At the HSE06 level, the (100) LaNiGeN surface (P4/nmm) (5.7 Å film) shows an E_vac − EF of 2.86 eV.
At the HISS level, the (100) Ni3Sb surface (I4/mmm) (3.7 Å film) shows an E_vac − EF of 4.85 eV.
At the r²SCAN level, the (001) surface of OsBiSe (P21/c) (12.0 Å film) shows an E_vac − EF of 4.54 eV.
According to r²SCAN, a (101)-oriented slab of PtGaSi (about 10 Å thick (on the ordered crystal's own axes)) has an E_vac − EF of 4.87 eV.
At the LDA level, a (10-10)-oriented slab of Hf2Ni4ZnGa (about 10 Å thick) shows an E_vac − EF of 3.73 eV.
At the r2SCAN+SOC level, the (311) L12 Pt3Ag surface (5.9 Å film) shows an E_vac − EF of 5.06 eV.
At the rev-vdW-DF2 level, the (110) surface of Ni2AgAl3 (P4/mmm) (10.2 Å film) shows an E_vac − EF of 4.82 eV.
At the LDA level, the (10-10) Sn3BiTe4 surface (R-3m) (6.6 Å film) (remark: doubtful) shows an E_vac − EF of 4.35 eV.